Mn$_{2}$Ga$_{3}$ [P4/m, No. 83]
functional: DFT-r2SCAN
average volume per atom: 14 Å3/atom

Cr3Si [Pm-3n], (310) surface
functional: DFT-r2SCAN
surface energy per unit area: 2.5 J/m2

TiNb3O6 [R-3]
functional: DFT-HSE06
calculated bandgap energy: 1.4 eV

Ti2Nb3Mo4 [P-3m1]
functional: DFT-r2SCAN
average volume per atom: 16 Å3/atom

CaMg$_{4}$Zn [Pmma, No. 51]
functional: DFT-PBEsol
average volume per atom: 24 Å3/atom

ScNbGe [P4/nmm, No. 129]
functional: DFT-PBEsol
heat of formation: -0.7 eV/atom

Sc$_{4}$SbTe$_{3}$ [I4/mmm, No. 139]
functional: Meep, on r²SCAN
WGP ER (λ = 365 nm): 19.6 dB
TM transmittance of the wire-grid polarizer at 365 nm: 69 %

magnesium fluorotitanate (MgTiF$_{6}$) [R-3, No. 148]
functional: DFT-HSE06
calculated bandgap energy: 7.2 eV

NiTaO$_{4}$ [P2/c, No. 13]
functional: DFT-r2SCAN
remark: the magnetic order is undecided
net magnetic moment μ: 0.2 μB/atom

Fe13Pt3 [Pm-3m]
functional: Meep, on r²SCAN
WGP ER (λ = 248 nm): 20.4 dB
TM transmittance of the wire-grid polarizer at 248 nm: 45 %

SrSc$_{2}$(SeO$_{3}$)$_{4}$ [P-1, No. 2]
functional: r²SCANh
net magnetic moment μ: 0.0 μB/atom

Ni3(PO4)(P2O7) [P21/c]
functional: r²SCAN+U
average volume per atom: 12 Å3/atom